Within PBE+D3(BJ), Al$_{2}$MgO$_{6}$Sn [P$\bar{3}$m1] (-3% biaxial strain in the (0001) plane) is found to have an a of 3.007 Å, a cell length c of 14.04 Å, a density of 4.426 g cm⁻³, an average nearest-neighbour interatomic distance of 1.871 Å, a smallest first-neighbour distance of magnesium of 2.067 Å and a maximum distance from Mg to its first-shell neighbors of 2.067 Å.
AgIn [P4/mmm] was studied in PET-MAD-S 1.6 (machine-learned potential), where its volume per atom equals 20.2 A^3/atom.
LiO$_{3}$W [R$\bar{3}$c] was studied in PBEsol, where its density equals 7.617 g cm⁻³, its average nearest-neighbour interatomic distance equals 1.965 Å, its a equals 5.166 Å, its cell length c equals 13.51 Å and its average distance from the W site to its 6 nearest neighbors equals 1.944 Å.
rammelsbergite (nickel diarsenide) (+2.4% biaxial strain in the (001) plane) was studied in LDA (VWN), where its DOS near E$_{F}$ (about ±0.2 eV) equals 0.422 states/eV per atom.